Crystal, Symmetry, System, Method, Remark, Result
CuAl, C2/m, "stoichiometric crystal, cell with β = 125°", r2SCAN + transition-state theory with r2SCAN vibrations, this method missed its lab check on diffusion in compounds; leaves out a mechanism that could be faster; a lower path may exist, "local Arrhenius slope −kB ∂ln D/∂(1/T) at 300 °C for net-transport, non-tracer D of Cu along c 1.87 eV; lg D of Cu parallel to c at 100 °C, mass-transport diffusivity rather than tracer diffusivity, D in cm² s⁻¹ -26.5; lg D of Cu parallel to c at 300 °C, mass-transport diffusivity rather than tracer diffusivity, D in cm² s⁻¹ -17.7; lg D of Cu parallel to c at 400 °C, mass-transport diffusivity rather than tracer diffusivity, D in cm² s⁻¹ -15.2; Arrhenius pre-exponential term for net Cu transport diffusivity along [001], not tracer diffusivity 0.06 cm²/s; activation volume for net-transport (non-tracer) diffusion of Cu along the c axis 0.60 atomic volumes"
Al2Cu, I4/mcm, no deviation from stoichiometry, r2SCAN + transition-state theory with r2SCAN vibrations, this method missed its lab check on diffusion in compounds; a lower path may exist, "local Arrhenius slope −kB ∂ln D/∂(1/T) at 300 °C for net-transport, non-tracer D of Cu along c 1.72 eV; lg D of Cu parallel to c at 100 °C, mass-transport diffusivity rather than tracer diffusivity, D in cm² s⁻¹ -23.5; lg D of Cu parallel to c at 300 °C, mass-transport diffusivity rather than tracer diffusivity, D in cm² s⁻¹ -15.4; lg D of Cu parallel to c at 400 °C, mass-transport diffusivity rather than tracer diffusivity, D in cm² s⁻¹ -13.2; Arrhenius pre-exponential term for net Cu transport diffusivity along [001], not tracer diffusivity 0.5 cm²/s; activation volume for net-transport (non-tracer) diffusion of Cu along the c axis 0.43 atomic volumes"
Al3Cu2, P-3m1, "off-stoichiometric, +0.2 at.% Al", r2SCAN + transition-state theory with r2SCAN vibrations, this method missed its lab check on diffusion in compounds; a lower path may exist, "local Arrhenius slope −kB ∂ln D/∂(1/T) at 300 °C for net-transport, non-tracer D of Cu along c 1.48 eV; lg D of Cu parallel to c at 100 °C, mass-transport diffusivity rather than tracer diffusivity, D in cm² s⁻¹ -21.9; lg D of Cu parallel to c at 300 °C, mass-transport diffusivity rather than tracer diffusivity, D in cm² s⁻¹ -15.1; lg D of Cu parallel to c at 400 °C, mass-transport diffusivity rather than tracer diffusivity, D in cm² s⁻¹ -13.1; Arrhenius pre-exponential term for net Cu transport diffusivity along [001], not tracer diffusivity 0.009 cm²/s; activation volume for net-transport (non-tracer) diffusion of Cu along the c axis 1.06 atomic volumes"
AlCu3, Pmmn, "Al-rich by 0.2 at.%, lattice parameter a smaller than b", r2SCAN + transition-state theory with r2SCAN vibrations, this method missed its lab check on diffusion in compounds; leaves out a mechanism that could be faster; a lower path may exist, "diffusion activation energy Q of Cu along [010] for net transport, not tracer diffusion, at 300 °C 1.80 eV; base-10 logarithm of the net-transport diffusion coefficient of copper along [010], as distinct from its tracer value, in cm²/s at 100 °C -26.1; base-10 logarithm of the net-transport diffusion coefficient of copper along [010], as distinct from its tracer value, in cm²/s at 300 °C -17.6; base-10 logarithm of the net-transport diffusion coefficient of copper along [010], as distinct from its tracer value, in cm²/s at 400 °C -15.3; frequency factor D0 of the copper net-transport diffusivity (not the tracer value), b-axis direction 0.01 cm²/s; activation volume of the non-tracer, net-transport diffusivity of Cu in the [010] direction 0.83 atomic volumes"